{"compound": "amorphous In-Ga-Zn oxide (In:Ga:Zn = 2:1:1)", "system": "O atom (bonded to 3 In and 1 Ga; 3.02 Å from the defect) at an O vacancy with one H 2.3 Å away (charge -1; as H on metal; the missing O was bonded to 1 In, 1 Ga and 1 Zn; the metals nearest to the vacant site are Ga at 1.6 Å, In at 1.8 Å, Zn at 2.6 Å, Zn at 2.9 Å and Ga at 3.4 Å)", "method": "HSE06 on r²SCAN geometries", "remark": "such values missed their lab check; a learned potential made the glass; metals trap two of the electrons, and in HSE06 such forms are almost never as stable as charge +1", "quadrupole coupling C_Q of ¹⁷O [MHz]": 1.77}
{"compound": "diffusion of Ta along the coincidence interface between Ir(111) and Ti-terminated TiN(111)", "system": "surface cell ratio 16:13, misorientation 13.9°, ε1 = 0.8% and ε2 = 0.8% in TiN", "method": "RPBE", "remark": "the same calculation in r2SCAN missed its lab check; an idealized interface; metastable, as the host can rebuild around the defect", "energy of the pair of substitutional Ta and a vacancy on Ir sites above the most stable state of Ta there [eV]": 0.90}
{"compound": "α-cristobalite SiO2(101) with 4.9 single silanols per nm²", "system": "band of the bend of OH bonded to Zr (mixed with the torsion of OH bonded to Si; one mode per cell) at the reacting site after the step Zr-O-H* + HfCl4 → Zr-O-HfCl3* + HCl (earlier: ZrCl4 binds at O-H and loses Cl as HCl, then H2O replaces the grafted group's Cl with OH, releasing HCl (three times)), 1.6 nm² cell", "method": "rev-vdW-DF2", "remark": "not checked against measurements; the product may have lower forms", "infrared intensity (per cell, field normal to the surface) [km/mol]": 1.6}
{"compound": "gas-phase addition of HF to WO2Cl2 to form WO(OH)Cl2F", "method": "ωB97X-D3(BJ)", "Hirshfeld charge on the W in the first reactant [e]": 0.78, "H-F distance (reacting bond in the second reactant) [Å]": 0.93, "H-F Mayer bond order (reacting bond in the second reactant)": 0.97}
{"compound": "a-SnO2", "system": "reaction Sn-O + HCl → Sn-Cl + H-O of one molecule with one Sn-O bond, state: product, site: one 2.05 Å bond selected for low TS energy, attacked Sn neighbours: 5 O, leaving O neighbours: 3 Sn, angles to the bond at O: 106°, 126°", "method": "r²SCAN+rVV10", "remark": "a learned potential made the glass; other bonds change too; the molecule falls apart with no barrier; the attacked bond doesn't fully break", "Bader charge of the attacked Sn [e]": 2.48, "Bader charge of the leaving O [e]": -1.30, "Bader charge of the molecule's Cl [e]": -0.61, "Bader charge of the transferred H [e]": 0.64}
{"compound": "the reaction TiF4* → TiF3* + F* on Al-terminated Al3Ti(110) precovered with 17.1 Al per nm²", "system": "1.4 nm² cell", "method": "harmonic transition-state theory on r²SCAN+rVV10//rev-vdW-DF2", "remark": "the same calculation in rev-vdW-DF2 missed its lab check on clean surfaces' barriers; a structure isn't fully relaxed; DFT didn't follow the whole path; may be too fast, as any rise to the separated fragments isn't counted", "log10 of the forward rate constant in s⁻¹ (200 °C)": 11.0, "log10 of the forward rate constant in s⁻¹ (300 °C)": 11.2, "log10 of the forward rate constant in s⁻¹ (400 °C)": 11.3, "log10 of the reaction probability per collision from the gas (300 °C)": 0.0}
{"compound": "amorphous In-Ga-Zn-O (In:Ga:Zn = 2:3:1)", "system": "O atom (bonded to 2 In and 1 Ga at 1.84 to 2.19 Å), quenched structure 7, no defects", "method": "r²SCAN", "remark": "such values missed their lab check; a learned potential made the glass", "quadrupole coupling C_Q of ¹⁷O [MHz]": 5.34, "field-gradient asymmetry η": 0.72}
{"compound": "freestanding Hf0.5Zr0.5O2 membrane with (211) faces and 5 cation layers, derived from the antipolar orthorhombic Pbca polymorph", "system": "4 NH-for-O substitution(s) per 90 Å² surface cell on each side, layer-by-layer Hf/Zr ordering, indices of the 10.0 × 5.2 × 5.1 Å bulk cell", "method": "r²SCAN+rVV10", "remark": "not checked against measurements; sensitive to the arrangement of H", "mean bond length in cation layer 1 (counted from the face with the higher vacuum level) [Å]": 2.139, "mean bond length in cation layer 2 (counted from the face with the higher vacuum level) [Å]": 2.141, "mean bond length in cation layer 3 (counted from the face with the higher vacuum level) [Å]": 2.141, "mean bond length in cation layer 4 (counted from the face with the higher vacuum level) [Å]": 2.141, "mean bond length in cation layer 5 (counted from the face with the higher vacuum level) [Å]": 2.138}
{"compound": "WCl5 on bare TiN(111) (Ti termination)", "system": "molecular adsorption, coverage 1.08 nm⁻²", "method": "r²SCAN+rVV10", "remark": "the program warned about an electronic state; may include a change of the slab's magnetic state; the slab's magnetism is unchecked; the slab's magnetism is probably much exaggerated; at best metastable, as a reacted form is lower in r2SCAN+rVV10", "net Bader charge on the adsorbate [e]": -2.97, "work function change on adsorption [eV]": 0.55, "magnitude of the adsorbate's Hirshfeld spin moment [μB]": 0.26}
{"compound": "amorphous Ga2O3", "system": "O atom (bonded to 3 Ga; 2.76 Å from the defect) at an O vacancy (charge +2; the missing O was bonded to 3 Ga; nearest metals Ga at 1.7 Å, Ga at 2.0 Å, Ga at 2.8 Å, Ga at 3.3 Å and Ga at 3.3 Å)", "method": "HSE06 on r²SCAN geometries", "remark": "such values missed their lab check; a learned potential made the glass; includes a lasting rearrangement of the glass", "quadrupole coupling C_Q of ¹⁷O [MHz]": 4.17}
{"compound": "β-Si3N4(0001) with 6.0 Si-H and 6.0 NH per nm²", "system": "recoil ejection of H from the surface, kick along the outward normal to the H atom, which has 1 H-N bond to the surface and lies 0.37 Å below the highest atom, 1.50 nm² cell at 0 K", "method": "r²SCAN molecular dynamics", "remark": "not checked against measurements; from the kinematics of one elastic head-on hit from behind, so not a sputtering threshold", "minimum He ion energy to give the threshold recoil [eV]": 7.92, "minimum Ne ion energy to give the threshold recoil [eV]": 28.1, "minimum Ar ion energy to give the threshold recoil [eV]": 53.0, "minimum Kr ion energy to give the threshold recoil [eV]": 108, "minimum Xe ion energy to give the threshold recoil [eV]": 168, "minimum electron energy to give the threshold recoil [keV]": 2.34}
{"compound": "beta-SiC", "system": "substitutional Cu on the Si site, 3C polytype, charge -2, spin 1/2, about C1 symmetry, nucleus: Si with 4 C at 1.83 to 1.91 Å, 3.05 Å from the atom with the most spin", "method": "DD-PBE0 on HSE06 geometries", "remark": "the isotropic part lacks core polarization", "isotropic ²⁹Si hyperfine coupling a [MHz]": 6.98, "axial ²⁹Si hyperfine coupling b (A∥ = a + 2b) [MHz]": -0.58}
{"compound": "monoclinic HfO2", "space_group": "P21/c", "system": "Ca on Hf's site next to S on O's site, charge -1, spin 1/2, on the O site with 3 Hf at a mean 2.08 Å, about C1 symmetry, nucleus: S with 2 O at 2.35 to 2.57 Å, 3 Hf at 2.43 to 2.75 Å and 1 Ca at 2.90 Å, part of the defect and with the most spin", "method": "PBEsol on HSE06 geometries", "remark": "this charge is never the stable one; the isotropic part lacks core polarization", "isotropic ³³S hyperfine coupling a [MHz]": 26.0, "axial ³³S hyperfine coupling b (A∥ = a + 2b) [MHz]": 56.3}
{"compound": "Cl loss from SiCl4* to give SiCl3* and Cl* on the Si-terminated (111) facet of NiSi2 already carrying 15.6 Ni adatoms per nm²", "system": "1.15 nm² of surface per periodic cell", "method": "RPBE//rev-vdW-DF2", "remark": "DFT didn't follow the whole path", "reverse activation barrier from the separately adsorbed products [eV]": 1.22, "energy of the transition state relative to the gas-phase reactant [eV]": 0.57}
{"compound": "hydroxylated α-Al2O3(0001) termination with 15.3 μ-OH/nm²", "system": "Al atom (in C4H10AlO3; bonded to 2 C and O, and to 2 O of the surface) of the adsorbed product of the step O-AlEt2* + O3 → O-AlEt(CH2CH2-OOOH)* (earlier: AlEt3 monomer binds at O-H and loses Et as C2H6), θ = 0.73 nm⁻²", "method": "PBEsol ΔSCF on r²SCAN+rVV10 geometries", "remark": "not checked against measurements; the product may have lower forms", "core-level Al 2p3/2 binding-energy shift (relative to Al bonded to 3 C in gaseous AlEt3) [eV]": -1.81}
{"compound": "GaAs (space group F-43m) doped with 6.9×10²⁰ cm⁻³ Ca occupying 3.12% of the Ga sublattice", "system": "non-SOC calculation, ordered array of neutral impurities, host at its undoped r2SCAN lattice constants", "method": "TASK on r²SCAN geometries", "remark": "not checked against measurements", "Fermi level below the valence band edge (undoped host with as many holes in jellium) [eV]": 0.235}
{"compound": "reaction 1/2 [ScI3]2(g) + 5/2 SiH3CH3(g) → ScSi(s) + 3/2 SiI2(g) + 5/2 H2(g) + 5/2 CH4(g)", "method": "CCSD(T) with measured sublimation enthalpies and rev-vdW-DF2's formation energy of the solid", "reaction enthalpy at 298 K [eV]": 2.80}
{"compound": "(10-10) face of GaN with one F adsorbed on each topmost Ga site and one H on each topmost N site", "system": "etch step *Ga + *NH2 + HF(g) → *Ga-F + NH3(g) (HF turning NH2 into NH3; once the site has reacted with 1 HF), computational cell spanning 0.99 nm² in the surface plane", "method": "r²SCAN+rVV10", "remark": "not checked against measurements", "adsorption energy before reaction (negative if bound) [eV]": -0.65, "reaction energy (from the separated reactants to the separated products) [eV]": -0.14, "reaction energy (from the separated reactants to the separated products, at the best site found) [eV]": -0.48, "reaction energy (from the separated reactants to the adsorbed products, before desorption) [eV]": -0.86}
{"compound": "reaction Ru(EtCp)2* + O* → Ru(cyclo[C(CHCH3)CHCHCHCH])(EtCp)* + OH* on Ru(10-11)", "method": "harmonic transition-state theory on rev-vdW-DF2", "remark": "this method missed its lab check on barriers; an adsorbate's ring lies on the surface, and has nearly left its metal; a lower path, on which other bonds change too, may exist; the barrier may be too low, as DFT didn't follow the whole path", "log10 of the backward rate constant in s⁻¹ (300 °C, per site at unit coverages)": -20.1}
{"compound": "Nb substituting for Zr in free-standing monolayer 1T-ZrSe2", "method": "r²SCAN+rVV10", "remark": "depends on the cell's size; such values missed their lab check", "transition level above valence band (0/-1) [eV]": 0.76, "transition level below conduction band (0/-1) [eV]": 0.08, "transition level relative to the vacuum level (0/-1) [eV]": -5.23}
{"compound": "ordered Mg0.125Zn0.875Se", "space_group": "F-43m", "system": "P at an interstitial site, chemically ordered alloy", "method": "HSE", "remark": "a lower state may be missing; the host's gap may be too narrow; this method missed its lab check", "transition level above valence band (+1/0) [eV]": 1.41, "transition level below conduction band (+1/0) [eV]": 1.09, "transition level above valence band (0/-1) [eV]": 1.66, "transition level below conduction band (0/-1) [eV]": 0.84}
{"compound": "C", "space_group": "P63/mmc", "system": "graphitic structure, in shear on (10-10) along [-12-10], other stresses relaxed", "method": "r²SCAN+rVV10", "remark": "past the first instability in r2SCAN+rVV10", "volume change (at 35% shear strain) [%]": 1.5, "volume change (at 38.5% shear strain) [%]": 2.3}
{"compound": "the reaction Al(CH3)2Cl* → Al(CH3)2* + Cl* on Al/Co-terminated CoAl(110) precovered with 3.3 PF3 per nm²", "system": "0.91 nm² cell", "method": "optB88-vdW//rev-vdW-DF2", "remark": "the same calculation in rev-vdW-DF2 missed its lab check on clean surfaces' barriers; the saddle is mainly another motion than the bond's breaking", "energy of the transition state relative to the gas-phase reactant [eV]": -1.19}
{"compound": "amorphous Ga-Zn oxide (Ga:Zn = 5:1)", "system": "O atom (bonded to 3 Ga; 2.61 Å from the defect) at interstitial H (charge -1; as H on metal; nearest metals Ga at 1.5 Å, Zn at 2.1 Å, Ga at 2.5 Å, Ga at 2.8 Å and Ga at 2.9 Å)", "method": "HSE06 on r²SCAN geometries", "remark": "such values missed their lab check; a learned potential made the glass; usually not the lowest form at this charge", "quadrupole coupling C_Q of ¹⁷O [MHz]": 5.33}